compound; system; method; remark; zero-point correction ΔE_ZPE for the intact molecule adjacent to the bond before reaction (vs. isolated molecule and pristine glass) [eV]; zero-point contribution to the energy of reaction (referenced to the isolated molecule and pristine glass) [eV]
hydrogenated a-SiCN containing 21 atom % H (Si46N32C26H28 supercell); reaction Si-C + H2 → Si-H + H-C of one molecule with one Si-C bond, at one 2.03 Å Si–C bond selected for a low transition-state energy, attacked Si coordinated by 2 N and 2 C, leaving C by 4 Si at 112°, 121° and 131° to that bond; r²SCAN+rVV10; "the glass is a bond-switching model; this glass's gap and easiest reactions may be those of defects"; 0.11; 0.30